{"compound": "(011) Rh2 V1 Zn1 surface", "space_group": "Pmmm", "system": "terminated by 2 Rh over VZn", "method": "r2SCAN", "Rh surface-atom displacement along the outward normal, referenced to the slab center [Å]": -0.17}